Calculated properties

RPBE on r²SCAN geometries run on structurally rearranged model of a-Si₃N₄ with F and NH species, one impact of a neutral 5 eV H atom, 0° incidence (along the normal), aimed 0.1 Å from the top Si atom, passing an F 0.6 Å above the top at 0.69 Å and an Si 0.8 Å below the top at 0.10 Å, slab temperature 0 K, at the time the force on the projectile peaks (remark: not checked against measurements; one trajectory, not a mean; a learned potential made the glass) finished: potential energy (relative to the slab at rest and the projectile far away) = 3.91 eV
DFT-r2SCAN run on O/Mo(110) (2×1), θ = 0.5 ML, threefold-hollow adsorption, one impact of a neutral 15 eV Ar atom, along the surface normal, aimed 0.1 Å off the outermost atom (O), line of flight 0.10 Å from O located 1.1 Å above the top and 1.65 Å from Mo at the top, substrate at 0 K, at maximum projectile force (remark: not checked against measurements; one trajectory, not a mean) finished: potential energy (relative to the slab at rest and the projectile far away) = 6.95 eV
r²SCAN+rVV10 on r²SCAN geometries run on clean Si(100)-p(2×2) (buckled dimers) + 13.5 F/nm², one impact of a neutral 25 eV H atom, normal incidence, impact parameter 0.72 Å to F (1.0 Å above the top) and 1.81 Å to Si (0.2 Å below the top), slab at 0 K, at the instant of peak force on the projectile (remark: not checked against measurements; one trajectory, not a mean) finished: potential energy (relative to the slab at rest and the projectile far away) = 14.79 eV
DFT-r2SCAN run on Cl:Si₀.₅Ge₀.₅(100)-2×1 with one terminal Cl on each of the two atoms of every dimer, one impact of a neutral 15 eV Ar atom, incident along the surface normal, on a trajectory passing 0.53 Å from the Cl atom 2.0 Å above the top and 1.22 Å from the Ge atom at the top, substrate at 0 K, at the moment of maximum force on the projectile (remark: not checked against measurements; one trajectory, not a mean) finished: potential energy (relative to the slab at rest and the projectile far away) = 7.63 eV